We ran HSE on the complex formed by a substitutional B impurity at the Si site and a H interstitial defect in hafnon (HfSiO4) (charge -1, spin 1/2, about C1 symmetry, nucleus: H with 1 O at 0.97 Å, part of the defect, 2.1 Å from the atom with the most spin) (remark: this charge is never the stable one) and found that its ¹H isotropic hyperfine coupling constant is -0.02 MHz, its ¹H dipolar hyperfine coupling T (A∥ = a_iso + 2T) is 2.45 MHz and its net spin within the atom's Voronoi cell is 0.003 electrons. When Ti on Hf's site next to interstitial H in HfO2 [Pca21] (charge 0, spin 1/2, about C1 symmetry, nucleus: H with 1 O at 0.97 Å, 1 Ti at 2.30 Å and 1 Hf at 2.43 Å, part of the defect, 2.3 Å from the atom with the most spin) is calculated with r2SCAN on HSE06 geometries (remark: the electron may be partly the host's own), the ¹H isotropic hyperfine coupling constant is 4.22 MHz, the ¹H dipolar hyperfine coupling T (A∥ = a_iso + 2T) is 6.77 MHz and the net spin within the atom's Voronoi cell is 0.011 electrons.